formula & space group & case & method & cell parameter a [Å] & c-axis length [Å] & mean distance between the dopant and its 4 nearest neighbours [Å] & relative change in volume per atom [%] \\
\hline
MgCdS$_{2}$ & P-4m2, no. 115 & Al$_{Mg}$ center, substituted fraction x = 1/8 & r2SCAN & 4.088 & 11.53 & 2.296 & 0.341 \\